DFT results

Within r2SCAN-D4/SMD//B3LYP-D4, wet-chemical oxidation by aqueous HO2⁻ of the Ge-H bond in Ge(GeH3)F2-H (cluster model for germanium) (+3 explicit H₂O, c(etchant) = 1 mol/L, stepwise oxidation, alternative to the most favorable path found) (remark: this method missed its lab check; ωB97M-V's barriers for Ge and SiGe are far above those from measured etch rates) is found to have a free energy of activation ΔG_act (25 °C, max. rise from reactants or any prior minimum) of 66.4 kJ/mol.

Within r2SCAN+rVV10, the reaction toluidine → C7H8N* + H* (by C-H scission; toluidine = p-toluidine) on pristine Mo(110) (1.12 nm² supercell) is found to have a d_TS(C–H) of the bond cleaved in the reaction of 1.42 Å, a lower bound for the imaginary normal-mode frequency of the first-order saddle point of 727 cm-1 and a ΔE_ZPE of the transition state with respect to the isolated reactants of -0.20 eV.

BH3* + Cl* -> BH2* + HCl* on Cu (111) was studied in RPBE//rev-vdW-DF2, where its activation energy E_a (reference: reactants adsorbed separately) equals 1.47 eV.

the metathesis reaction MoO2I2 + AlH(CH3)2 → MoH(O)2I + Al(CH3)2I in the gas phase was studied in ωB97X-D3(BJ), where its reacting Mo-I bond length in reactant 1 equals 2.57 Å, its Mayer bond order of the reacting Mo-I bond in the first reactant equals 1.12, its Hirshfeld charge of Mo in the first reactant equals 0.75 e, its Al–H bond length (reacting bond, second reactant) equals 1.59 Å, its MBO of the reacting Al–H bond in reactant 2 equals 0.94 and its q(Al) (Hirshfeld, second reactant) equals 0.55 e.

Si2H6 on the clean, siloxane-closed (0001) surface of α-quartz SiO2 (associative (non-dissociative) adsorption at 0.70 nm⁻²) was studied in r2SCAN+rVV10, where its adsorption-induced vacuum level shift equals 0.02 eV.

A Ga atom (with a share of the trapped electrons; neighbours O at 1.86, 1.89 and 1.95 Å; nearest metal Ga at 2.58 Å; 1.44 Å from the defect) at an O vacancy holding one H (charge -1; as H on metal; the missing O was bonded to 2 Ga and 1 Zn; nearest metals Ga at 1.4 Å, Ga at 1.4 Å, Zn at 1.9 Å, Ga at 3.8 Å and In at 3.8 Å) in low-density amorphous InGaZnO4 (5.24 g/cm³) was studied in r2SCAN (remark: not checked against measurements; a learned potential made the glass; metals trap two of the electrons, and in HSE06 such forms are almost never as stable as charge +1; without the cell's charged background, about 0.2 eV higher per unit of positive charge; with the core hole its sign may differ), where its initial-state Ga 1s binding energy relative to the average for gallium in the defect-free film equals 0.08 eV and its Ga 1s binding energy shift in the initial-state approximation, relative to the same atom without the defect equals -0.05 eV.

Within PBEsol, randomly distributed substitutional N on C sites in cubic TiC [Fm-3m] (c = 12.0/100 per lattice site, or 24% relative to C sites only) is found to have a density of states at the Fermi level of 0.22 states/(eV atom).

A zinc substitutional on silicon in beta-Si3N4 [P6_3/m] (q = -2, defect density 1×10²⁰ cm⁻³, without phonon-carrier scattering, orientational average) was studied in HSE06 (partly with r2SCAN force constants) + T-matrix and Boltzmann transport (remark: the same calculation in r2SCAN missed its lab check on dopants that give free carriers; the defect's scattering is probably a little low; may not be converged in the phonon mesh; this method makes the pure crystal's conductivity far too high), where its κ_lat at 300 K with boundary scattering (L = 20 nm) equals 16.6 W/m-K, its κ_lat at 300 K with boundary scattering (L = 100 nm) equals 29.1 W/m-K and its κ_lat at 300 K with boundary scattering (L = 1000 nm) equals 47.4 W/m-K.